Computed values

formula & space group & system & theory & remark & result \\
\hline
monoclinic HfO2 & P21/c & Ba on Hf's site next to Nb on Hf's site, charge -2, spin 1/2, about C1 symmetry & r²SCAN on HSE06 geometries & - & net spin on all the Ba atoms 0.00 electrons; net spin on all the Hf atoms 0.06 electrons; net spin on all the Nb atoms 0.73 electrons; net spin on all the O atoms 0.21 electrons \\
Si₄O₅N₂ (amorphous) & - & reaction Si-N + HCl → Si-Cl + H-N of one molecule with one Si-N bond, one reaction site picked for a low-lying product, bond length 1.84 Å, first shell of the attacked Si: 3 O and 1 N, of the leaving N: 3 Si at 110° and 142° to the bond & transition-state theory on r²SCAN+rVV10 & not checked against measurements; a learned potential made the glass; no tunnelling or back reaction & log10 of the prefactor in s⁻¹ (including the zero-point term, 900 °C) 13.3 \\
tungsten disilicide & I4/mmm, #139 & migration of the Cl interstitial, (001) in-plane, fastest direction overall, Cl₂ gas at 1 bar, extrapolated from infinite dilution assuming no compound forms & r²SCAN+rVV10 + harmonic transition-state theory on rescaled r²SCAN geometries and vibrations & not checked against measurements & log10 of the permeability in atoms/(m s) (100 °C) -122.4; log10 of the permeability in atoms/(m s) (400 °C) -60.0; log10 of the permeability in atoms/(m s) (800 °C) -31.0 \\
a-InZnO (In:Zn = 1:3) & - & O atom (neighbours Zn at 1.90 Å (which has 4 O), Zn at 1.95 Å (4 O), Zn at 2.01 Å (4 O), In at 2.16 Å (5 O)), quenched sample no. 7, free of defects & HSE06 ΔSCF on r²SCAN geometries & not checked against measurements; a learned potential made the glass & core-level O 1s binding-energy shift (relative to its element's mean in the defect-free film) 0.24 eV \\
missing Ge atom close to the Al₂O₃/Ge(001) heterointerface & - & Ge side of interface 1 (upper Ge(001) face adjoining Al₂O₃), depth 3.3 Å, site with 4 Ge neighbors & HSE & one site in one model; one charge is only metastable; includes a wider rearrangement of the stack; its rebonding leaves an atom further out short of a bond; not converged with the cell's size; this method missed its lab check & transition level above valence band of Ge (+1/0) -0.34 eV; transition level below conduction band of Ge (+1/0) 1.00 eV; transition level above valence band of amorphous Al2O3 (+1/0) 1.94 eV; transition level below conduction band of amorphous Al2O3 (+1/0) 3.49 eV \\
the aqueous cleavage of the Sn-O bond of Sn(CH3)(OH)2-OSn(OH)2CH3 (a cluster model of a tin-oxo resist) by acetic acid & - & 3 further explicit waters, etchant at 1 mol/L, a path on which the metal first binds the new group & r²SCAN-D4/SMD//B3LYP-D4 & this method missed its lab check; the vibrations don't confirm a saddle; includes the metal's uptake of water; the metal may hold too few waters; forms with a further bridge, which can be much lower, were left out & Gibbs energy of the first transition state relative to the separated reactants (Sn-O forms and H transfer, 25 °C) -19.2 kJ/mol \\
interstitial hydrogen in amorphous indium gallium tin oxide (In:Ga:Sn = 4:1:1) & - & EF at CBM, ½H₂ as reference state, 155-atom structure no. 4 & DD-PBE0 & a learned potential made the glass; the activation energy is too high, to judge by measurements on In-Ga-Zn oxides & lowest formation energy plus long-range migration barrier (charge +1) 0.29 eV \\
free-standing (-111) slab of monoclinic (P21/c) ZrO₂ with 6 cation layers & - & each face with 2 H₂O taken up, 2 Y-for-Zr substitution plus 1 O vacancy per 44 Å² cell, subsurface dopants in the second cation layer & r²SCAN+rVV10 & not checked against measurements & mean effective coordination number of Y 6.9; mean bond length of Y 2.311 Å; mean Bader charge of Y 2.25 e; shortest distance from Y to Y 3.67 Å; shortest distance from Y to O vacancy 3.48 Å; mean change in the bond vectors far from the dopants 0.07 Å \\
thermal ALD of Mo on Mo(111) using bis(ethylbenzene)molybdenum followed by O₃ & - & doses: 10 Pa for 2 s then 100 Pa for 10 s, with 5 s purges, PhEt: ethylbenzene & a mean-field microkinetic model on r²SCAN+rVV10//rev-vdW-DF2 (worse than guessing on published processes) & this model missed its lab check; the growth of metal is probably false, as such processes give oxides; the precursor already loosens a ligand as it lands; the model has no sink for the precursor's carbon, so any that stays limits growth; saturation is unsure, as dense layers rebuild the surface; self-limited growth; growth that counts as self-limited may still rise with the dose & net Mo growth per cycle (400 °C) 11 atoms/nm² \\
perovskite SrZrO3 with 1 In for Zr and 1 interstitial H in 8 formula units & - & lowest arrangement found, stress-free, space group P1, pseudocubic axes a ≤ b ≤ c & r²SCAN+rVV10 & not checked against measurements; the cell is polar, so this may be a frozen ferroelectric's response; includes local shifts around the defects & ionic polarization from formal charges 2.0 μC/cm² \\
bare Ru(0001) & - & band of the symmetric Ru-F stretch of F bonded to three Ru (3 modes per cell) at the reacting site after the step WF4* → WF3* + F* (earlier: WF6 dissociates at its bond to F, then the fragment gives F to the face), 1.0 nm² cell & r²SCAN+rVV10 & such values missed their lab check in r2SCAN+rVV10; the product may have lower forms & harmonic wavenumber (intensity-weighted mean) 388 cm-1 \\
ZrO₂(-111) (monoclinic, clean surface) & - & W atom (in F4W; bonded to 4 F, and to 2 O of the surface) of the adsorbed product of the step WF5* → WF4* + F* (earlier: WF6 dissociates at its bond to F), θ = 0.75 nm⁻² & r²SCAN ΔSCF on r²SCAN+rVV10 geometries & its lab check passed, but had no case like this; its calibration, in a metal, may not carry over; the product may have lower forms; less sure, as electrons probably drifted into a level that the hole pulls down; less sure for a transition metal in a compound & core-level W 4f7/2 binding energy (from the vacuum level of the adsorbate-free surface, calibrated to one measured line) 41.57 eV \\
a-InGaO (In:Ga = 1:2) & - & Ga atom (bonded to 4 O; 3.26 Å from the defect) at an O vacancy holding two H (charge 0; as two H on metals; the missing O was bonded to 3 Ga; nearest metals Ga at 1.9 Å, Ga at 2.3 Å, Ga at 2.4 Å, Ga at 2.9 Å and Ga at 3.0 Å) & r²SCAN & not checked against measurements; a learned potential made the glass; with the core hole its sign may differ & initial-state Ga 1s binding-energy shift (relative to its element's mean in the defect-free film) -0.20 eV; initial-state Ga 1s binding-energy shift (relative to the same atom without the defect) 0.06 eV \\
antipolar orthorhombic (Pbca) ZrO2 with N on 3.12% of the anion sites and compensating vacancies on 1.56% of the O sites & - & clamped to the polar phase's (001) plane at +2% biaxial strain, in its own lowest orientation, Zr32O61N2 cell & r²SCAN+rVV10 & not checked against measurements & calculated band gap (counting any defect levels) 3.55 eV \\
a-InZnO (In:Zn = 1:2) & - & O atom (bonded to 2 In and 2 Zn at 1.98 to 2.22 Å) (the lower in coupling of 2 such), quenched sample no. 7, free of defects & r²SCAN with semicore states & such values missed their lab check; a learned potential made the glass & quadrupole coupling C_Q of ¹⁷O 2.02 MHz \\
amorphous mixed oxide of indium, gallium and zinc in the atomic proportions 2:1:2 & - & In atom (bonded to 5 O; 4.00 Å from the defect) at an O vacancy holding one H (charge +1; as H on metal; the missing O was bonded to 1 In, 1 Ga and 1 Zn; nearest metals Ga at 1.7 Å, In at 2.3 Å, Zn at 2.4 Å, In at 3.3 Å and Zn at 3.3 Å) & LAK on r²SCAN geometries & such values missed their lab check, which had only other elements; a learned potential made the glass & quadrupole coupling C_Q of ¹¹⁵In 174 MHz \\
amorphous mixed oxide of indium, gallium and zinc in the atomic proportions 2:2:1 & - & O atom (bonded to 2 In and 1 Ga; 3.92 Å from the defect) at interstitial H (charge -1; as a hydroxyl; nearest metals In at 2.6 Å, Ga at 2.7 Å, In at 2.8 Å, Ga at 2.8 Å and In at 2.8 Å) & HSE06 on r²SCAN geometries & such values missed their lab check; a learned potential made the glass; metals trap two of the electrons, and in HSE06 such forms are almost never as stable as charge +1; includes a lasting rearrangement of the glass & quadrupole coupling C_Q of ¹⁷O 5.42 MHz \\
zinc-blende CdTe & F-43m & Bi on Cd's site & DD-RSH-CAM & - & distance from the Bi atom to its nearest neighbour, Te (charge +1) 2.96 Å; displacement of the Bi atom from the lattice site (charge +1) 0.15 Å; distance from the Bi atom to its nearest neighbour, Te (charge 0) 2.94 Å; displacement of the Bi atom from the lattice site (charge 0) 1.01 Å \\
bare Al(111) & - & ordered monolayer of the alcohol C18H38O (R-OH → RO* + ½ H2, R = octadecyl), 4.15 molecules per nm², 2 per cell & r²SCAN+rVV10 on rev-vdW-DF2 geometries & this kind of calculation missed its lab check; such changes were mostly too negative; a thicker slab binds a little more weakly & change in work function on coating -0.84 eV \\
SiFCH3 adsorbed on Si-terminated Mo5Si3(110) & - & - & rev-vdW-DF2 & this method missed its lab check & formation energy (against CH4(g), SiH4(g), HF(g) and H2(g)) -1.90 eV \\
amorphous In-Ga-Zn oxide (In:Ga:Zn = 10:1:1) & - & Zn atom (bonded to 4 O at 1.91 to 2.10 Å), defect-free, quenched sample 7 & r²SCAN with semicore states & such values missed their lab check; a learned potential made the glass & quadrupole coupling C_Q of ⁶⁷Zn 27.2 MHz \\
zircon (ZrSiO₄) & - & Au interstitial (Auᵢ) & HSE & this charge state isn't settled & distance from the Au atom to its nearest neighbour, Si (charge -2) 2.27 Å; distance from the Au atom to its nearest neighbour, Si (charge -4) 2.36 Å \\
a-InGaO (In:Ga = 3:1) & - & In atom (bonded to 6 O; 3.60 Å from the defect) at an O vacancy (charge +2; the missing O was bonded to 2 In and 2 Ga; nearest metals Ga at 2.2 Å, Ga at 2.3 Å, In at 2.3 Å, In at 2.4 Å and Ga at 3.6 Å) & HSE06 on r²SCAN geometries & such values missed their lab check, which had only other elements; a learned potential made the glass & quadrupole coupling C_Q of ¹¹⁵In 111 MHz \\
bilayer of ZrSSe (Se-Zr-S from the bottom) on GaSe with its upper layer shifted 7/12 of the cell's long diagonal from AbbA AcB stacking & - & planes lettered upward from the bottom, anions in caps, common lattice by strain, AbbA BaC at slide fraction 1/3 & r²SCAN+rVV10 & not checked against measurements & energy relative to AbbA BaC stacking -2.28 meV per unit cell; interlayer spacing between the facing atomic planes 3.243 Å; electrostatic potential step (vacuum above minus below) -23.4 mV \\
amorphous InGaZnO₄ with a surface OH density of 6.9 nm⁻² & - & band of the Ga-O stretch of O bonded to Ga and Si (one mode per cell) at the reacting site after the step O-SiH3* + H2O → O-SiH2(OH)* + H2 (earlier: SiH3(NiPr2) binds at O-H and loses NiPr2 as HNiPr2), slab model with a cell area of 1.2 nm² & rev-vdW-DF2 & not checked against measurements; one small patch, and a learned potential made the glass; the product may have lower forms & infrared intensity (per cell, field normal to the surface) 4.3 km/mol \\
beta-Ga2O3 & C2/m & N on O's site next to a vacancy of O, on the O site with 3 Ga neighbours at a mean 1.91 Å and the O site with 4 Ga neighbours at a mean 2.01 Å, net spin 0 μB at charge +1 and 1 μB at charge 0, in a metastable form at charge +1 & DD-r²SCAN & one charge is never the lowest (negative U); one vibration describes it poorly; the host also self-traps holes; from an extrapolated curve; such barriers missed their lab check, and real ones can be far lower & Marcus capture barrier (hole capture at charge 0) 0.45 eV \\
low quartz (silica) & - & substitutional Zr on the Si site adjacent to a native O interstitial (Zr_Si–Oᵢ), charge +1, spin 1/2, about C1 symmetry, nucleus: Si with 4 O at 1.60 to 1.64 Å, 3.52 Å from the atom with the most spin & HSE & the isotropic part lacks core polarization & isotropic ²⁹Si hyperfine coupling a -0.20 MHz; axial ²⁹Si hyperfine coupling b (A∥ = a + 2b) -0.31 MHz \\
uncovered (111) face of palladium & - & C atom (bonded to N and 2 C, and to Pd of the surface) of intact adsorbed aniline, θ = 0.95 nm⁻² & r²SCAN ΔSCF on r²SCAN+rVV10 geometries & its lab check passed, but had no case like this & core-level C 1s binding energy (from the Fermi level, calibrated to one measured line) 285.57 eV \\
amorphous mixed oxide of indium, gallium and zinc in the atomic proportions 5:1:3 & - & O atom (bonded to 2 In and 2 Zn; 3.43 Å from the defect) at interstitial H (charge -1; as a hydroxyl; nearest metals Zn at 2.5 Å, Zn at 2.8 Å, In at 2.8 Å, In at 2.8 Å and Zn at 2.8 Å) & r²SCAN & such values missed their lab check; a learned potential made the glass; it may ionize in a larger cell; metals trap two of the electrons, and in HSE06 such forms are almost never as stable as charge +1; includes a lasting rearrangement of the glass; the sign means little, as η is near 1 & quadrupole coupling C_Q of ¹⁷O -2.38 MHz; field-gradient asymmetry η 0.96 \\
Ge,Ti co-doped antipolar orthorhombic Pbca Hf₀.₅Zr₀.₅O₂ with 6.25% Ge and 6.25% Ti on the cation sites & - & fully relaxed, single Hf₁₄Zr₁₄Ge₂Ti₂O₆₄ SQS & GGA-PBEsol & not checked against measurements & shortest edge of the pseudocubic cell 4.970 Å; middle edge of the pseudocubic cell 5.034 Å; longest edge of the pseudocubic cell 5.195 Å \\
hafnium-doped GaAs (F-43m) with a dopant concentration of 6.9×10²⁰ atoms/cm³ (3.12% of the gallium replaced) & - & periodically repeated neutral dopants, lattice constants fixed at the undoped r2SCAN values, no SOC & r²SCAN & the same calculation in HSE06 missed its lab check; dopant states pin the Fermi level, so the carrier count is an estimate & rise of the absorption edge (undoped host with as many electrons in rigid bands) 0.398 eV; optical effective mass (undoped host with as many electrons in rigid bands) 0.105 m_e; unscreened plasma energy (undoped host with as many electrons in rigid bands) 0.521 eV \\
4-layer GaS stack in AbbA BccB CaaC BccB stacking order & - & site order: bottom to top, uppercase = anion & r²SCAN+rVV10 & - & spacing between the facing atomic planes of layers 1 and 2 (from the bottom) 3.187 Å; spacing between the facing atomic planes of layers 2 and 3 (from the bottom) 3.181 Å; spacing between the facing atomic planes of layers 3 and 4 (from the bottom) 3.187 Å \\